Calculated properties

Q: What does transition-state theory on rev-vdW-DF2//r2SCAN+rVV10 give for SiH4 adsorbed on amorphous SiO2 with 4.1 OH per nm² (1.45 nm² cell) (remark: not checked against measurements; one patch of a glass that a learned potential made; the slab has a lower form)?
A: The Arrhenius activation energy of molecular desorption (250 °C) is 0.20 eV, the log10 of the rate constant of molecular desorption in s⁻¹ (150 °C) is 11.7, the log10 of the rate constant of molecular desorption in s⁻¹ (250 °C) is 12.2, the log10 of the rate constant of molecular desorption in s⁻¹ (350 °C) is 12.5 and the log10 of the rate constant of molecular desorption in s⁻¹ (450 °C) is 12.7.